Computed values

Crystal  Symmetry  Theory  Calculated E_gap [eV]
CrSe  P63/mmc  HSEsol  0.00
Mo3ReTe8  Pmm2  DFT (LDA)  0.00